cubic ordered InAs0.25P0.75 [Pm-3m, cubic], +2% [110] uniaxial strain
functional: DFT-HSE06
remark: without LO-TO splitting
top optical phonon: 266 cm⁻¹

hexagonal Zr2N2Se [P6_3/mmc, hexagonal], (0001) plane strained biaxially by +1%
functional: DFT-PBEsol
remark: without LO-TO splitting
top optical phonon: 636 cm⁻¹

tetragonal CaHf2Pt2 [I4/mmm, tetragonal]
functional: HSEsol
remark: without LO-TO splitting
top optical phonon: 192 cm⁻¹

orthorhombic IrSbTe [Pca2_1, orthorhombic]
functional: PET-MAD-S 1.6 (machine-learned potential)
remark: without LO-TO splitting
top optical phonon: 203 cm⁻¹

orthorhombic NiPdAg4 [Pmmm, orthorhombic]
functional: DFT-r2SCAN
remark: without LO-TO splitting
top optical phonon: 193 cm⁻¹

rhombohedral Ta2CoIr3 [R-3m, rhombohedral]
functional: DFT-r2SCAN
remark: doubtful: the cells may be in different spin or electronic states, so their differences needn't come from the stated change; without LO-TO splitting
top optical phonon: 332 cm⁻¹

MoNi6Zn [P4/mmm]
functional: DFT-r2SCAN
remark: without LO-TO splitting
top optical phonon: 287 cm⁻¹

cubic CdSc3N [Pm-3m, cubic], constrained to the MgSc3N lattice
functional: DFT-r2SCAN
remark: without LO-TO splitting
top optical phonon: 403 cm⁻¹

monoclinic ordered Zr0.25Ti0.75Si0.5Ge0.5 [Pm, monoclinic]
functional: SevenNet-0 (machine-learned potential)
remark: without LO-TO splitting
top optical phonon: 354 cm⁻¹

MoP2 [Cmc21]
functional: DFT-PBEsol
remark: without LO-TO splitting
top optical phonon: 530 cm⁻¹

orthorhombic Sr2Pd2Ag [Immm, orthorhombic]
functional: DFT-r2SCAN
remark: without LO-TO splitting
top optical phonon: 158 cm⁻¹

Ta2AuZn [P4/mmm]
functional: PET-OMat-S (machine-learned potential)
remark: without LO-TO splitting
top optical phonon: 216 cm⁻¹